Calculated properties

CrO<sub>2</sub>Cl<sub>2</sub> + SiH(CH<sub>3</sub>)<sub>3</sub> → CrH(O)<sub>2</sub>Cl + SiCl(CH<sub>3</sub>)<sub>3</sub> (gas-phase ligand exchange) / ωB97X-D3(BJ) / entropy of activation at 298 K with respect to the free reactants (singlet channel, 1 bar standard state): -171.1 J/(mol K) / ZPE(TS) − ΣZPE(isolated reactants) for the singlet path: 3.3 kJ/mol